Simulation summary

Task: estimate the DD-PBE0 on HSE06 geometries result for an O monovacancy neighboring a Ge-for-La substitution in A-lanthanum(III) oxide (charge 0, spin 1/2, on the O site with 4 La at a mean 2.39 Å, about Cs symmetry, nucleus: La with 6 O at 2.32 to 2.84 Å, 3.91 Å from the atom with the most spin) (remark: this charge is never the stable one; the isotropic part lacks core polarization).
Answer: isotropic part of the ¹³⁹La hyperfine tensor 140 MHz and anisotropic HF constant b of ¹³⁹La (defined by A∥ = a + 2b) 8.05 MHz